* tetragonal MoCrIr<sub>6</sub> [#123], -4.5% [100] uniaxial strain, lateral dimensions fixed: PET-OMat-S (machine-learned potential) E<sub>strained</sub> − E<sub>unstrained</sub> 63.21 meV/atom, axial stress under uniaxial loading (tensile positive) -34.12 GPa
* WNiP [P-62m], -2.4% uniaxial strain along [0001]: MACE-MPA-0 (machine-learned potential) E<sub>strained</sub> − E<sub>unstrained</sub> 2.851 meV/atom, axial stress under uniaxial loading (tensile positive) -2.922 GPa
* rhombohedral Ca<sub>2</sub>Rh<sub>3</sub>Zn [#166], -1% uniaxial deformation along [0001]: PET-MAD-S 1.6 (machine-learned potential) E<sub>strained</sub> − E<sub>unstrained</sub> 1.009 meV/atom, axial stress under uniaxial loading (tensile positive) -1.776 GPa
* triclinic magnesium pyrovanadate [#2], +3% biaxial strain parallel to (001), zero out-of-plane strain: PET-OMAD-S (machine-learned potential) E<sub>strained</sub> − E<sub>unstrained</sub> 13.52 meV/atom, average in-plane stress (tensile positive) 5.451 GPa
* orthorhombic HfV<sub>2</sub>Ta<sub>6</sub>C<sub>6</sub> [#71], -2.4% (010) biaxial strain: DFT-r2SCAN E<sub>strained</sub> − E<sub>unstrained</sub> 22.89 meV/atom, average in-plane stress (tensile positive) -12.79 GPa
* hexagonal Mo<sub>2</sub>AlN [#194], +2% biaxial strain parallel to (11-20), zero out-of-plane strain: PET-OMat-S (machine-learned potential) E<sub>strained</sub> − E<sub>unstrained</sub> 15.07 meV/atom, average in-plane stress (tensile positive) 8.980 GPa
* orthorhombic PbCd<sub>2</sub>STe<sub>2</sub> [#44], +1% (001) biaxial strain: DFT-r2SCAN E<sub>strained</sub> − E<sub>unstrained</sub> 0.539 meV/atom, average in-plane stress (tensile positive) 0.267 GPa
* AlB2-type chromium diboride, +1.5% (0001) biaxial strain: BEEF-vdW (remark: doubtful) E<sub>strained</sub> − E<sub>unstrained</sub> 6.393 meV/atom, average in-plane stress (tensile positive) 8.704 GPa
* monoclinic ordered WGe<sub>0.75</sub>Si<sub>1.25</sub> [#8], +1.2% (010) biaxial strain: PET-MAD-S 1.6 (machine-learned potential) E<sub>strained</sub> − E<sub>unstrained</sub> 5.636 meV/atom, average in-plane stress (tensile positive) 5.420 GPa
* trigonal ordered Hf<sub>0.25</sub>Zr<sub>0.75</sub>Sb<sub>0.5</sub>P<sub>0.5</sub> [#156], -1.5% (10-10) biaxial strain: PET-OMAD-S (machine-learned potential) E<sub>strained</sub> − E<sub>unstrained</sub> 5.832 meV/atom, average in-plane stress (tensile positive) -3.027 GPa
* monoclinic TeBr [#12], [010]–[100] shear strain: +3.38%: r2SCAN+D3(BJ) E<sub>strained</sub> − E<sub>unstrained</sub> 1.594 meV/atom, shear stress component 0.453 GPa
* rhombohedral Ag<sub>3</sub>CuSe<sub>2</sub> [#155], -0.5% (11-20) biaxial strain: DFT-r2SCAN E<sub>strained</sub> − E<sub>unstrained</sub> 0.282 meV/atom, average in-plane stress (tensile positive) -0.432 GPa
* monoclinic Fe<sub>2</sub>Pt<sub>3</sub>Pd<sub>7</sub> [#12], [010]–[100] shear strain: +3.6%: EAM (force field) E<sub>strained</sub> − E<sub>unstrained</sub> 4.299 meV/atom, shear stress component 2.698 GPa
* tetragonal Nb<sub>5</sub>Mn<sub>4</sub>Ru [#123], +2% (001) biaxial strain: DFT-r2SCAN (remark: doubtful) E<sub>strained</sub> − E<sub>unstrained</sub> 17.08 meV/atom
* trigonal PbSn<sub>2</sub>S<sub>3</sub> [#164], -0.75% uniaxial deformation along [1-100]: DFT-PBEsol E<sub>strained</sub> − E<sub>unstrained</sub> 0.303 meV/atom, axial stress under uniaxial loading (tensile positive) -0.460 GPa
* cubic manganese monogermanide [#198], +1% (111) biaxial strain: SevenNet-0 (machine-learned potential) E<sub>strained</sub> − E<sub>unstrained</sub> 1.431 meV/atom, average in-plane stress (tensile positive) 1.648 GPa